Calculated properties

According to r2SCAN+D4, AgGaP2Se6 [P-31c] has a theoretical energy band gap of 0.84 eV. Experiment gives AgGaP2Se6 (β, trigonal) a band gap of 1.91 eV. At the GGA-PBE level, Pr2Zn3 [Immm] (remark: 4f levels left out) shows a theoretical energy band gap of 0.00 eV. At the r2SCAN+D4 level, ordered Ta0.4Nb0.6Te2 [P-3m1] shows a theoretical energy band gap of 0.00 eV. At the HSE level, Be(OH)2 [P2_12_12_1] shows a theoretical energy band gap of 7.54 eV.